At the DFT (PBE) level, a (112̄0)-oriented surface of niobium hemicarbide (Nb₂C) (P3̄m1, no. 164) (thickness t = 7.8 Å) shows an average nearest-neighbor distance of 2.121 Å, a slab thickness between the outermost nuclei of 6.099 Å and a minimum atomic pair distance r_min of 2.085 Å.
At the DFT (PBE) level, a (112̄0)-oriented surface of Ge₂Se₂SnTe (P3m1, no. 156) (thickness t = 4.1 Å) shows an average nearest-neighbor distance of 2.674 Å, a slab thickness between the outermost nuclei of 2.037 Å and a minimum atomic pair distance r_min of 2.615 Å.